Within r2SCAN on HSE06 geometries, O-site C (CO) in hafnium zirconium oxide (HfZrO4) [#7] (polar orthorhombic phase, Hf and Zr in alternate (001) planes, charge -1, spin 1/2, on the O site with 2 Hf and 2 Zr at a mean 2.19 Å, about C1 symmetry, nucleus: Hf with 6 O at 2.08 to 2.31 Å and 1 C at 2.23 Å, 2.23 Å from the atom with the most spin) (remark: this charge is never the stable one; the isotropic part lacks core polarization) is found to have a ¹⁷⁷Hf Fermi contact hyperfine interaction of 74.7 MHz and a ¹⁷⁷Hf anisotropic hyperfine parameter b (A∥ = a + 2b) of 11.4 MHz.

A complex of the O self-interstitial and the O self-interstitial (O(i)–O(i)) in m-HfO2 (charge +1, spin 1/2, about C1 symmetry, nucleus: Hf with 8 O at 2.08 to 2.26 Å, 2.21 Å from the atom with the most spin) was studied in HSE (remark: the isotropic part lacks core polarization), where its ¹⁷⁷Hf Fermi contact hyperfine interaction equals -14.4 MHz and its ¹⁷⁷Hf anisotropic hyperfine parameter b (A∥ = a + 2b) equals -0.50 MHz.

A Si-on-Hf antisite (SiHf) in HfSiO4 [#141] (charge +1, spin 1/2, about C1 symmetry, nucleus: Hf with 8 O at 2.06 to 2.52 Å, 2.15 Å from the atom with the most spin) was studied in r2SCAN on HSE06 geometries (remark: a lower, rearranged state exists; the isotropic part lacks core polarization), where its ¹⁷⁷Hf Fermi contact hyperfine interaction equals -14.5 MHz and its ¹⁷⁷Hf anisotropic hyperfine parameter b (A∥ = a + 2b) equals 0.24 MHz.